1. Cu2MgO4 (space group P-1): r2SCAN+rVV10 ρ 4.75 g/cm3, E_coh 4.34 eV per atom
2. MgCuGe (space group P4/nmm): r²SCAN ρ 5.45 g/cm3, ΔE vs. competing phases 7 meV per atom, E_coh 3.35 eV per atom, D(E_F) 0.28 per eV per atom
3. monoclinic Li2ZnAl2O5 (space group No. 12): r²SCAN ρ 4.22 g/cm3, ΔE vs. competing phases 44 meV per atom, E_coh 5.26 eV per atom
4. tetragonal TiCo2Ni (space group No. 123): r²SCAN ρ 8.06 g/cm3, E_coh 4.97 eV per atom, D(E_F) 0.532 per eV per atom
5. LiTbCl4 (space group I41/a): r2SCAN+rVV10 ρ 3.83 g/cm3, ΔE vs. competing phases 11 meV per atom
6. orthorhombic Y5IrPt2As2 (space group No. 63), without spin polarization: r2SCAN+rVV10 ρ 8.54 g/cm3, E_coh 6.13 eV per atom, D(E_F) 0.383 per eV per atom
7. double perovskite strontium aluminum niobate: PBEsol ρ 5.55 g/cm3
8. hexagonal BaAlGe (space group No. 187): r2SCAN+rVV10 ρ 4.67 g/cm3, ΔE vs. competing phases -18 meV per atom, E_coh 3.93 eV per atom, D(E_F) 0.46 per eV per atom
9. tetragonal CaBeF4 (calcium tetrafluoroberyllate) (space group No. 141): r2SCAN+rVV10 ρ 2.92 g/cm3, ΔE vs. competing phases -32 meV per atom, E_coh 5.55 eV per atom
10. La3Ta2N6 (space group I4/mmm): r²SCAN ρ 8.57 g/cm3, ΔE vs. competing phases -154 meV per atom, E_coh 6.77 eV per atom, D(E_F) 0.16 per eV per atom
11. Po (space group Pm-3m): r2SCAN+rVV10 ρ 9.52 g/cm3, ΔE vs. competing phases 24 meV per atom, E_coh 2.44 eV per atom, D(E_F) 0.56 per eV per atom [experiment: density = 9320 kg/m³ (α-Po, 298 K), cohesive energy = 146 kJ/mol (atomization enthalpy at 298 K)]
12. 211 MAX phase vanadium aluminium carbide: r2SCAN+rVV10 ρ 4.97 g/cm3, E_coh 5.93 eV per atom, D(E_F) 0.58 per eV per atom [experiment: density = 4.81 g/cm³ (polycrystal)]
13. pyrolusite (manganese(IV) oxide): r2SCAN+U ρ 5.21 g/cm3, ΔE vs. competing phases -71 meV per atom [experiment: density = 5.08 g/cm³ (pyrolusite)]
14. tetragonal BaY2BeO5 (space group No. 140): r²SCAN ρ 6.03 g/cm3, ΔE vs. competing phases 39 meV per atom, E_coh 6.55 eV per atom
15. monoclinic Cu2GeI4 (space group No. 10): optB86b-vdW ρ 5.49 g/cm3, ΔE vs. competing phases 24 meV per atom
16. tetragonal Yb4Sb2O (space group No. 139): r2SCAN+rVV10 ρ 9.34 g/cm3, ΔE vs. competing phases -41 meV per atom, E_coh 4.32 eV per atom, D(E_F) 0.13 per eV per atom